DFT results

Formula, Space group, System, Method, Result
alpha-GeSe, Pnma, Nb on Ge's site, HSE, "nearest-neighbour distance dNN of Nb (neighbour: Se), charge +2 2.63 Å; Nb dopant offset from the lattice site at q = +2 0.57 Å; nearest-neighbour distance dNN of Nb (neighbour: Se), charge +1 2.62 Å; Nb dopant offset from the lattice site at q = +1 0.57 Å; nearest-neighbour distance dNN of Nb (neighbour: Se), charge 0 2.63 Å; Nb dopant offset from the lattice site at q = 0 0.83 Å"
clausthalite (PbSe), -, Nb_Pb, DD-RSH-CAM, "nearest-neighbour distance dNN of Nb (neighbour: Se), charge +3 2.59 Å; Nb dopant offset from the lattice site at q = +3 0.00 Å; nearest-neighbour distance dNN of Nb (neighbour: Se), charge +2 2.59 Å; Nb dopant offset from the lattice site at q = +2 0.00 Å; nearest-neighbour distance dNN of Nb (neighbour: Se), charge +1 2.69 Å; Nb dopant offset from the lattice site at q = +1 0.04 Å"